First-principles data

r2SCAN run on O interstitial in an amorphous In-Zn mixed oxide (In:Zn = 1:2 by moles of metal) (remark: a learned potential made the glass; not checked against measurements, and a related check on crystals missed) finished: σ[ε(0/-2) − EV] over sites = 0.17 eV